Calculated properties

With r²SCAN, we obtain for a Zn atom (with a share of the trapped electrons; neighbours O at 2.02, 2.05 and 2.07 Å; nearest metal Zn at 2.51 Å; 5.13 Å from the defect) at interstitial H (charge -1; as a hydroxyl; nearest metals Zn at 2.5 Å, Zn at 2.6 Å, Zn at 2.7 Å, Ga at 2.8 Å and Ga at 2.8 Å) in amorphous 1:3:6 indium-gallium-zinc oxide (remark: not checked against measurements; a learned potential made the glass; metals trap two of the electrons, and in HSE06 such forms are almost never as stable as charge +1; without the cell's charged background, about 0.2 eV higher per unit of positive charge; with the core hole its sign may differ) an initial-state Zn 1s binding energy relative to the average for zinc in the defect-free film of 0.87 eV and an initial-state zinc 1s core-electron binding energy minus that of the same atom without the defect of 0.99 eV.

Calculations on tetrakis(dimethylamido)hafnium adsorbed on a full inhibitor layer of butyl(dimethylamino)dimethylsilane (bound by SiMe2(nBu)(NMe2) + H* → SiC6H15* + C2H7N; 2.1 per nm²) on amorphous SiO2 with 4.1 OH per nm² (1.45 nm² cell, gas at 10 Pa) with transition-state theory on HSE06-D3(BJ)//r2SCAN+rVV10 (remark: not checked against measurements; one patch of a glass that a learned potential made; the slab has a lower form; with estimated vibrations) yield a log10 of the equilibrium fractional coverage by the intact molecule at 250 °C, ignoring reactions of -7.3.

Calculations on Sn on In's site next to a vacancy of Zn in InGaZnO4 in P2/m (Ga and Zn ordered in rows, charge 0, spin 1/2, on the In site with 6 O at a mean 2.19 Å, about C1 symmetry, nucleus: Ga with 4 O at 1.82 to 1.89 Å, 2.41 Å from the atom with the most spin) with DD-PBE0 on HSE06 geometries (remark: this charge is never the stable one) yield a ⁶⁹Ga quadrupole coupling constant of -19.5 MHz and a Voronoi atomic spin population ρ of -0.005 electrons.

Calculations on the gas-phase dissociation HfCp2H⁻ → HfCpH + Cp⁻ with ωB97M-V//ωB97X-D3(BJ) (remark: not checked against measurements; a ground state's spin is unsure; spin-contaminated; a structure keeps a stray imaginary mode; more diffuse functions might bind the anion more) yield a ΔE_diss(0 K) of 3.18 eV.

Calculations on polar orthorhombic (Pca21) HfO2 with Al on 6.25% of the cation sites and Ta on 6.25% of the cation sites (zero stress, single Hf28Al2Ta2O64 SQS, homogeneous polarization switching via Pbcm, O ions crossing the cation planes) with HSE06 on r2SCAN+rVV10 geometries (remark: not checked against measurements) yield a polarization switching barrier of 188.5 meV per formula unit.

Calculations on a Ga atom (bonded to 5 O; 3.43 Å from the defect) at interstitial H (charge +1; as a hydroxyl; nearest metals Ga at 2.5 Å, Zn at 2.6 Å, Ga at 2.8 Å, Ga at 3.4 Å and Zn at 3.5 Å) in amorphous gallium-zinc oxide (5:1 Ga:Zn) with HSE06 on r2SCAN geometries (remark: such values missed their lab check; a learned potential made the glass; includes a lasting rearrangement of the glass; the sign means little, as η is near 1) yield a nuclear quadrupole coupling constant C_Q of ⁷¹Ga of -10.9 MHz.

With dielectric-dependent r2SCAN hybrid on r2SCAN geometries, we obtain for interstitial Cu at the 30° Shockley partial in Si in Fd-3m (Burgers vector 1/6⟨112⟩, line along ⟨110⟩, glide plane (111), core structure: glide set, with its core atoms paired along the line, one defect per 15.4 Å of line) (remark: the same calculation in r2SCAN missed its lab check) a defect–dislocation binding energy for q = +1, positive for attraction of 0.41 eV.

Calculations on the gas-phase addition MoOCl4 + SiH4 → MoH(SiH3O)Cl4 with PBE0-D3(BJ) on a saddle from the learned potential OrbMol-v2 (remark: not checked against measurements; DFT didn't confirm this saddle) yield a singlet transition-state energy without ZPE relative to the free reactants of 105.0 kJ/mol.

Calculations on gaseous OsO3F⁺ (singlet, cation of: fluorotrioxoosmium) with ωB97X-D3(BJ) yield an Os Hirshfeld charge of 1.22 e, a Hirshfeld (stockholder) charge of each O atom of -0.06 e and a F Hirshfeld charge of -0.04 e.

Calculations on a Br atom (bonded to Ti, and to 3 Ru of the surface; one of 2 alike) of intact adsorbed TiBr4 on bare Ru(0001) (coverage 0.99 per nm²) with r2SCAN ΔSCF on r2SCAN+rVV10 geometries (remark: not checked against measurements; partly dissociated, with a bond stretched by over 18%) yield a BE(Br 3d5/2) + Φ(adsorbate-free surface) − BE(Br 3d5/2, Br bonded to Ti in TiBr4 gas) of -1.38 eV, a ΔBE_initial(Br 3d5/2) vs. Br bonded to Ti in TiBr4(g), with Φ of the adsorbate-free surface added of 1.20 eV and a screening term in ΔE_B(Br 3d5/2) relative to Ti-bound Br in TiBr4(g), with the adsorbate-free work function φ added to the Fermi-referenced E_B of -2.58 eV.

With r2SCAN+rVV10//rev-vdW-DF2, we obtain for cleavage of iodine from surface-bound SiCl3I, with SiCl3 and I both staying adsorbed, on Mo3Si(110) terminated by silicon (remark: the same calculation in rev-vdW-DF2 missed its lab check; an adsorbed state has a lower form, perhaps behind a barrier; DFT didn't follow the whole path) an activation barrier relative to the adsorbed reactant of 0.19 eV.

With r²SCAN, we obtain for P at the Rh(111)/β-Si3N4(0001) coincidence interface (solute coverage 1 atom per 1.56 nm², 25:3 coincidence cell, 30° rotation, Si3N4 strained 2% and 2%) (remark: not checked against measurements; an idealized interface, with no sites tried inside the Si3N4; the host has moments that may be an artifact; may not be fully relaxed) a solute segregation energy to the free Rh fracture surface relative to a substitutional site in bulk Rh (negative if bound) of -1.87 eV.

Calculations on the reaction NH3(g) → NH2* + H* (dissociative adsorption; NH2 goes to the Ga atom and H to the N atom) at two bonded surface atoms (bare Ga and bare N) on clean GaN(10-10), strained by +3.0% in its plane (1.40 nm² cell) with transition-state theory on ωB97M-V//r2SCAN+rVV10 (remark: r2SCAN+rVV10 missed its lab check on barriers) yield a base-10 logarithm of the rate constant (s⁻¹) at 700 °C, with the adsorbed state as the initial state of 9.3, a base-10 logarithm of the rate constant (s⁻¹) at 900 °C, with the adsorbed state as the initial state of 10.0 and a base-10 logarithm of the rate constant (s⁻¹) at 1100 °C, with the adsorbed state as the initial state of 10.5.

With ωB97M-V/SMD//B3LYP-D4 with 12 explicit outer waters plus a DLPNO-CCSD(T) correction found without them, we obtain for the reaction [Ga(H2O)6]³⁺ + H3SiO4⁻ ⇌ [Ga(H3SiO4)(H2O)5]²⁺ + H2O in aqueous solution (ligand, in any protonation state: silicate) (remark: the same calculation in ωB97M-V/SMD missed its lab check; the method's mean absolute error on like measurements is 2.3 log units) a log10 of the complex formation constant at 25 °C of 7.7.

Calculations on the gas-phase ligand exchange MoO2Cl2 + SiH3N(CH3)2 → MoO2(N(CH3)2)Cl + SiH3Cl with transition-state theory with Eckart tunneling on r2SCAN-D4//ωB97X-D3(BJ) (remark: not checked against measurements) yield a log10 rate constant (cm3 molecule-1 s-1, 100 °C, high-P limit) of -19.2, a log10 rate constant (cm3 molecule-1 s-1, 200 °C, high-P limit) of -18.5, a log10 rate constant (cm3 molecule-1 s-1, 300 °C, high-P limit) of -18.1 and a log10 rate constant (cm3 molecule-1 s-1, 400 °C, high-P limit) of -17.7.

With CCSD(T)//ωB97X-D3(BJ), we obtain for gaseous GeH(NH2)2 (name: diamidohydridogermanium) (remark: not checked against measurements) a vertical ionization energy of 7.31 eV, an adiabatic IE of 6.23 eV, an E(neutral) − E(anion) with both at the neutral equilibrium geometry of 0.64 eV, an EA_adiab of 1.46 eV and an anion VDE of 2.39 eV.